First-principles data

Within HSE06 + SOC, free holes in tetragonal AgCuZnSiTe4 [I-4] is found to have a Seebeck coefficient at 600 K (doping 1e+18 per cm³) of 515 μV/K, a Seebeck coefficient at 600 K (doping 1e+19 per cm³) of 326 μV/K, a Seebeck coefficient at 600 K (doping 1e+20 per cm³) of 169 μV/K and a Seebeck coefficient at 600 K (doping 1e+21 per cm³) of 67 μV/K.

Within r²SCAN+U, tetragonal LiCaUF8 [I-4] is found to have a formation energy of -3.76 eV per atom.

Within DFT-r2SCAN, orthorhombic SrAu2Al5 [Immm] is found to have an electron phonon coupling lambda of 0.36, a three lowest branches share of lambda of 22 %, a superconducting temperature of 0.12 K, a superconducting temperature anisotropic of 0.14 K, a superconducting temperature by McMillan's formula of 0.15 K and a superconducting temperature by Allen and Dynes formula of 0.15 K.

tetragonal TeO2F2 [P4/mmm] was studied in r²SCAN+rVV10 (remark: has imaginary modes), where its most imaginary phonon frequency equals -216 cm-1, its highest phonon frequency equals 1023 cm-1 and its highest longitudinal phonon frequency at gamma equals 1017 cm-1.